## adsorbate-free Cu(111), Al atom (bonded to 3 O, and to Cu of the surface) of intact adsorbed Al(OMe)3, coverage 1.14 per nm²
PBEsol ΔSCF on r2SCAN+rVV10 geometries results
remark: not checked against measurements
core-level Al 2p3/2 binding-energy shift (relative to Al bonded to 3 O in gaseous Al(OMe)3, after adding the adsorbate-free surface's work function): -2.33 eV

## Al2O3 (amorphous, 7.2 surface OH per nm²), surface Al atom (bonded to 4 O, and to N of the adsorbate; 1.7 Å below the adsorbate-free surface's top heavy atom) beside intact adsorbed ZrCp(NMe2)3, coverage 0.45 per nm²
r2SCAN ΔSCF on r2SCAN+rVV10 geometries results
remark: its lab check passed, but had no case like this; one small patch, and a learned potential made the glass; the surface is metastable, as it has a lower form; at best metastable, as a reacted form is lower; a bond of the surface opens
core-level Al 2p3/2 binding-energy shift (relative to the substrate's own line): 0.30 eV
initial-state part of the Al 2p3/2 shift (relative to the substrate's own line): 0.37 eV
final-state (screening) part of the Al 2p3/2 shift (relative to the substrate's own line): -0.07 eV